Compound & Space group & Functional & ε$_{1}$ at 633 nm & Imaginary part of the dielectric constant at a wavelength of 633 nm \\
\hline
ScW$_{2}$Mo$_{8}$ intermetallic & C2/m & DFT (r2SCAN) & -1.7 & 31 \\